DFT results

- ScZn2SbO6 [R3], Sn replacing Sb (SnSb), 1 of 4 replaced: r²SCAN lattice parameter along the a axis 5.227 Å, lattice parameter c 14.10 Å, mean dopant-site bond length (CN = 6) 2.061 Å, per-atom volume change ΔV/V_0 0.293 %
- K3NaZn2Sn2 [Pm], Sr substituting for K (site 3 of 3), 1 in 12: r²SCAN lattice parameter along the a axis 6.523 Å, lattice constant b 5.989 Å, lattice parameter c 6.887 Å, mean dopant-site bond length (CN = 14) 3.788 Å, per-atom volume change ΔV/V_0 -1.827 %
- Pt3Cu2Al2 [R3m], Ag replacing Pt (AgPt) (next to 3 Al, 3 Cu and 6 Pt), x_Ag = 8.33%: r²SCAN lattice parameter along the a axis 2.804 Å, lattice parameter c 43.83 Å, mean dopant-site bond length (CN = 12) 2.766 Å, per-atom volume change ΔV/V_0 0.554 %
- LiCrSe2, (11-20) surface slab, slab thickness ca. 7 Å, Miller indices {110} referred to the underlying cubic lattice: PBEsol lattice parameter along the a axis 6.328 Å, lattice constant b 6.520 Å, mean nearest-neighbour distance 2.454 Å, geometric thickness (center to center of the outermost atoms) 5.701 Å
- Mg2TaPd9 [P4/mmm], Cd replacing Mg (CdMg), 1 of 8 replaced: r²SCAN lattice parameter along the a axis 3.931 Å, lattice parameter c 11.87 Å, mean dopant-site bond length (CN = 12) 2.825 Å, per-atom volume change ΔV/V_0 0.415 %
- wurtzite ZnSe, Ta replacing Zn (TaZn), x_Ta = 12.5%: r²SCAN lattice parameter along the a axis 4.035 Å, lattice parameter c 6.594 Å, mean dopant-site bond length (CN = 4) 2.572 Å, per-atom volume change ΔV/V_0 2.316 %
- V4MnAl [P4/mmm], Ti replacing vanadium (Ti_V) (next to 4 Al, 1 Mn and 9 V), 1 of 16 replaced: r²SCAN lattice parameter along the a axis 2.964 Å, lattice parameter c 8.993 Å, mean dopant-site bond length (CN = 14) 2.802 Å, per-atom volume change ΔV/V_0 1.106 %
- Co5CuAl6 [Cmmm], Mn replacing Co (MnCo) (site 3 of 3), x_Mn = 10%: PBEsol lattice parameter along the a axis 4.023 Å, lattice constant b 12.07 Å, lattice parameter c 5.715 Å, mean dopant-site bond length (CN = 8) 2.469 Å, per-atom volume change ΔV/V_0 0.377 %